Simulation summary

crystal	symmetry	theory	remark	mixing energy relative to Ge3SiO8 and Sn3SiO8 in the Pmmm structure [meV per atom]
Ge2 O8 Si1 Sn1	Pmmm	MACE-MPA-0+D3(BJ) (machine-learned potential)	doubtful: the cell and its end members may not have kept one structure	59.34